Computed values

At the harmonic transition-state theory on RPBE//rev-vdW-DF2 level, the reaction SiClF2* → SiF2* + Cl* on Si-terminated NbSi2(10-12) shows a 200 °C forward rate constant, log10(k/s⁻¹) of 10.3, a 300 °C forward rate constant, log10(k/s⁻¹) of 10.7, a 400 °C forward rate constant, log10(k/s⁻¹) of 10.9 and a log10 of the reverse rate constant in s⁻¹ at 300 °C, per site at unit coverages of 7.7. At the r²SCAN on r²SCAN+rVV10 geometries level, a Cl atom (in AlClHO; bonded to Al) of the adsorbed product of the step O-AlCl2* + H2O → O-AlCl(OH)* + HCl (earlier: AlCl3 monomer binds at O-H and loses Cl as HCl) on amorphous InGaZnO4 with 6.9 OH groups/nm² (adsorption density 0.86 nm⁻²) (remark: one small patch, and a learned potential made the glass; the surface is metastable, as it has a lower form; the product may have lower forms) shows a Cl Bader charge (ground state) of -0.83 e, a final-state partial charge on Cl from Bader analysis, including the charge of the core hole of 0.04 e and an adsorbate Bader electron gain in the core-hole state (overstates charge transfer) of 0.14. According to DD-r²SCAN, P_i diffusion in 4H-CSi (path: the lowest for long-range travel within one plane, charge -1) (remark: not checked against measurements) has an E_mig of 1.33 eV. At the r2SCAN level, substitutional Si on the Al site in cubic AlP (charge state +1) shows an on-site IFC of Si (isotropic) of 14.2 eV/Å². At the r²SCAN+rVV10 level, P42/nmc tetragonal HfO2 containing 6.25% silicon on the metal sites (coherent with the (111) plane of the polar phase at -2% biaxial strain, in its own most stable orientation, one SQS supercell (Hf30Si2O64)) (remark: the tetragonal cell is distorted, and is tetragonal only on average) shows a ⟨Z*⟩ of Si of 3.90 e, a ⟨Z*⟩ of Hf of 5.15 e and a ⟨Z*⟩ of O of -2.54 e. According to LAK with a full core hole on r²SCAN geometries, an O atom (neighbours Zn at 1.93 Å (which has 4 O), Zn at 2.08 Å (4 O), In at 2.13 Å (4 O), In at 2.48 Å (6 O); 1.81 Å from the defect) at an O vacancy (charge +2; the missing O was bonded to 4 In; nearest metals In at 2.2 Å, In at 2.5 Å, In at 2.6 Å, In at 2.6 Å and Zn at 2.9 Å) in amorphous ternary oxide containing indium and zinc in a mole ratio of 1 to 3 (convolved with a 1 eV broadening function, energies calibrated on the observed peak of ZnO) (remark: not checked against measurements; a learned potential made the glass) has a σ_peak (O K-edge absorption, 1st of 2 peaks) of 1.09 Mb and an O K-edge XANES peak height (absolute cross section, 2nd of 2 peaks) of 0.37 Mb. At the a collision-limit estimate on CCSD(T)//PBE0-D3(BJ) with Lindemann falloff level, the gas-phase reaction CH3CHO → CH3 + HCO (remark: not checked against measurements) shows a log10 of an upper bound on the rate constant in s⁻¹ at 300 °C, in 100 Pa of N2 of -15.6. According to LDA, wurtzite ZnO with Ti on 4.17% of the cation sites and compensating vacancies on 4.17% of the cation sites (stress-free, one quasi-random Zn44Ti2O48 cell) (remark: the same calculation in r2SCAN+rVV10 missed its lab check) has a basal-plane high-frequency permittivity ε∞,11, 3 ∥ c of 4.76 and an electronic dielectric constant along [0001] of 4.83. According to r²SCAN on r²SCAN+rVV10 geometries, a surface N atom (bonded to 4 Ti, and to Si of the adsorbate; 0.5 Å above the adsorbate-free surface's top heavy atom) beside intact adsorbed Si(nPr)Cl3 on pristine TiN (100) facet (adsorption density 0.86 nm⁻²) (remark: at best metastable, as a reacted form is lower; a bond of the surface opens) has a N Bader charge (ground state) of -2.04 e and a final-state partial charge on N from Bader analysis, including the charge of the core hole of -1.62 e. According to harmonic transition-state theory on optB88-vdW//rev-vdW-DF2, CH3F(ads) → CH3(ads) + F(ads) on Si-terminated C54-phase TiSi2(111) (remark: the same calculation in rev-vdW-DF2 missed its lab check on barriers) has a 200 °C forward rate constant, log10(k/s⁻¹) of 4.3, a 300 °C forward rate constant, log10(k/s⁻¹) of 5.7, a 400 °C forward rate constant, log10(k/s⁻¹) of 6.7, a log10 of the reverse rate constant in s⁻¹ at 300 °C, per site at unit coverages of -8.3 and a log10 of the reactive uptake coefficient per gas-surface collision at T = 300 °C of -6.4. At the r²SCAN+rVV10 level, the reaction CHO2* → H* + CO2 at a full inhibitor layer of HCOOH (bound by HCOOH → CHO2* + ½ H2; 7.4 per nm²) on bare tungsten(110) (lateral cell area: 1.48 nm²) shows a C–H separation at the saddle point for the bond that breaks of 1.48 Å, an O-W interatomic distance at the TS geometry (shorter of two bonds broken in the reaction) of 2.05 Å, a longer of the two scissile O–W bond lengths in the TS geometry of 3.18 Å, a TS imaginary frequency (lower bound) of 549 1/cm and a ZPE contribution to the barrier height of -0.18 eV. According to r2SCAN, an O atom (bonded to 1 In and 3 Zn; 3.43 Å from the defect) at interstitial H (charge -1; as a hydroxyl; nearest metals Zn at 2.4 Å, Zn at 2.5 Å, Zn at 2.5 Å, Zn at 2.6 Å and Zn at 2.7 Å) in amorphous ternary oxide containing indium and zinc in a mole ratio of 1 to 5 (remark: such values missed their lab check; a learned potential made the glass; metals trap two of the electrons, and in HSE06 such forms are almost never as stable as charge +1; includes a lasting rearrangement of the glass; the sign means little, as η is near 1) has a ¹⁷O C_Q of -3.12 MHz and an EFG tensor asymmetry of 1.